Calculated properties

vdW-DF2 gives Cs2ZnGe3Te8 [P2_12_12_1, no. 19] a heat of formation of -0.44 eV per atom.

r²SCAN0 gives B1 lanthanum monosulfide (remark: without LO-TO splitting) a highest Γ-point phonon frequency of 267 1/cm.

optB86b-vdW gives Li2GeO3 [Cmc21] a heat of formation of -2.10 eV per atom.

AM05 predicts that cubic rubidium borohydride [F-43m, no. 216] has a single-crystal elastic constant C33 of 24.9 GPa, a single-crystal elastic constant C44 of 5.4 GPa and a single-crystal elastic constant C66 of 5.4 GPa.